Compound & Space group & Case & Method & Remark & Result \\
\hline
orthorhombic CaMgHf2O6 & Imm2 & - & r2SCAN meta-GGA & - & mean electron mass 0.66 electron masses \\
orthorhombic ZnPt2In & Pmm2 & -0.5% equibiaxial strain in (010) & MACE-MPA-0 (machine-learned potential) & without LO-TO splitting & top optical phonon 178 cm⁻¹ \\